r2SCAN+rVV10 gives a short-circuited TiN(111)/Al0.67Sc0.33N(0001)/TiN(111) capacitor with a wurtzite film and Ti-terminated electrodes (8 cation planes thick, ordered alloy with zigzag chains of the rarer cation, rock-salt TiN strained to fit the film, single domain, with In in place of all the outermost cations at its top interface, polarized away from the top interface) (remark: not checked against measurements; the electrode is strained by up to 5.6%; an interface reacted) an out-of-plane polarization at the film center normalized to the bulk value of 98 %.
HSE06+rVV10 on r2SCAN+rVV10 geometries gives one Sc atom on a free-standing octahedral (1T) HfS2 monolayer missing one S atom from its upper face (at its adsorption site for approach from above, sheet supercell of 47 atoms) (remark: the spin state depends on the k-mesh) an energy of the highest occupied state referenced to the atom-side vacuum level of -4.55 eV and a LUMO energy referenced to vacuum at the atom-bearing face of -4.21 eV.